First-principles data

* K₂Na₂SSe (P4mm, no. 99), neutral S monovacancy (V_S), periodic cell with 48 atoms: hybrid DFT (HSE06) (remark: doubtful: the result may have an error that comes from the set-up or the analysis) mean outward shift of the defect site's first shell of neighbours 0.006 Å
* LuPt₂Si₂ (P4/nmm, no. 129), neutral Pt monovacancy (V_Pt) (5-fold site), periodic cell with 30 atoms: DFT (r2SCAN) mean outward shift of the defect site's first shell of neighbours -0.272 Å, largest shift of a host atom 0.305 Å
* Pd₉ZnBi₂ (P4/mmm, no. 123), neutral Zn antisite on the Pd site (Zn_Pd) (site 4 of 4), periodic cell with 24 atoms: DFT (r2SCAN) mean outward shift of the defect site's first shell of neighbours -0.017 Å, largest shift of a host atom 0.216 Å
* Ti₂MoRu (P4/mmm, no. 123), neutral Ru monovacancy (V_Ru), periodic cell with 32 atoms: DFT (r2SCAN) mean outward shift of the defect site's first shell of neighbours -0.027 Å, largest shift of a host atom 0.038 Å
* NbWV₂S₈ (Pmm2, no. 25), neutral S monovacancy (v_S) (next to 1 V and 2 W), periodic cell with 24 atoms: rVV10 mean outward shift of the defect site's first shell of neighbours 0.068 Å, largest shift of a host atom 0.244 Å
* Y₆ScGaN₈ (R-3m, no. 166), neutral Y monovacancy (V_Y) (site 2 of 3), periodic cell with 48 atoms: DFT (r2SCAN) mean outward shift of the defect site's first shell of neighbours 0.182 Å, largest shift of a host atom 0.185 Å
* Ti₂Ir (I4/mmm, no. 139), neutral Ir antisite on the Ti site (Ir_Ti), periodic cell with 27 atoms: DFT (r2SCAN) mean outward shift of the defect site's first shell of neighbours 0.014 Å, largest shift of a host atom 0.044 Å
* CoPdGe₄ (R-3m, no. 166), neutral Pd antisite on the Co site (Pd_Co), periodic cell with 24 atoms: DFT (r2SCAN) mean outward shift of the defect site's first shell of neighbours 0.106 Å, largest shift of a host atom 0.121 Å
* CrI3 (P-31m), neutral I vacancy, 24-atom cell: r²SCAN+D3(BJ) mean outward shift of the defect site's first shell of neighbours 0.202 Å, largest shift of a host atom 0.204 Å
* Ta₅NbN₃ (R3, no. 146), neutral N monovacancy (V_N), periodic cell with 36 atoms: DFT (r2SCAN) mean outward shift of the defect site's first shell of neighbours -0.015 Å, largest shift of a host atom 0.045 Å
* Ca₂RhPt₃Sn₄ (P-4m2, no. 115), neutral Sn monovacancy (V_Sn) (site 1 of 3), periodic cell with 30 atoms: DFT (r2SCAN) mean outward shift of the defect site's first shell of neighbours 0.070 Å, largest shift of a host atom 0.176 Å
* RbCdInCl₆ (P312, no. 149), neutral Cl monovacancy (V_Cl), periodic cell with 27 atoms: hybrid DFT (HSE06) mean outward shift of the defect site's first shell of neighbours 0.221 Å, largest shift of a host atom 0.463 Å
* KIBr₆ (C2/m, no. 12), neutral Br antisite on the I site (Br_I), periodic cell with 40 atoms: hybrid DFT (HSE06) mean outward shift of the defect site's first shell of neighbours -0.133 Å, largest shift of a host atom 0.141 Å
* TlAlMo₂O₈ (P-3m1, no. 164), neutral O monovacancy (V_O) (1-fold site), periodic cell with 36 atoms: DFT (r2SCAN) mean outward shift of the defect site's first shell of neighbours 0.228 Å, largest shift of a host atom 0.228 Å
* FeAlF6 (R-3), neutral Fe-on-Al antisite, 32-atom cell: hybrid DFT (HSE06) mean outward shift of the defect site's first shell of neighbours 0.113 Å, largest shift of a host atom 0.210 Å
* Hf₃Zr₃CN₃ (Cm, no. 8), neutral Zr antisite on the Hf site (Zr_Hf) (next to 3 C and 3 N), periodic cell with 30 atoms: DFT (r2SCAN) mean outward shift of the defect site's first shell of neighbours 0.022 Å, largest shift of a host atom 0.027 Å
* HfZr3WC5 (R3m), neutral Hf-on-Zr antisite (site 2 of 3), 30-atom cell: DFT (r2SCAN) mean outward shift of the defect site's first shell of neighbours -0.016 Å
* Zn3SbI3 (Pm), neutral I vacancy (site 3 of 3), 28-atom cell: DFT-PBEsol mean outward shift of the defect site's first shell of neighbours 0.486 Å, largest shift of a host atom 0.577 Å
* MgHgZn3Te5 (Cm), neutral Zn vacancy (site 2 of 3), 30-atom cell: DFT (r2SCAN) mean outward shift of the defect site's first shell of neighbours -0.071 Å, largest shift of a host atom 0.115 Å
* La4InCl5 (C2/m), neutral Cl vacancy (site 2 of 3), 30-atom cell: DFT (r2SCAN) mean outward shift of the defect site's first shell of neighbours 0.159 Å, largest shift of a host atom 0.272 Å
* Zr4Co7Ge6 (Im-3m), neutral Zr-on-Co antisite (6-fold site), 34-atom cell: DFT (r2SCAN) mean outward shift of the defect site's first shell of neighbours 0.107 Å, largest shift of a host atom 0.107 Å
* NbW₃Si₈ (P4/mmm, no. 123), neutral Si monovacancy (V_Si) (site 4 of 4), periodic cell with 48 atoms: DFT (r2SCAN) mean outward shift of the defect site's first shell of neighbours -0.004 Å, largest shift of a host atom 0.059 Å
* HfZr₆N₇ (C2/m, no. 12), neutral N monovacancy (V_N) (site 2 of 4), periodic cell with 28 atoms: DFT (r2SCAN) mean outward shift of the defect site's first shell of neighbours 0.041 Å, largest shift of a host atom 0.064 Å
* Cd2Hg3STe4 (Cm), neutral Hg vacancy (site 1 of 3), 30-atom cell: DFT (r2SCAN) mean outward shift of the defect site's first shell of neighbours -0.281 Å, largest shift of a host atom 0.298 Å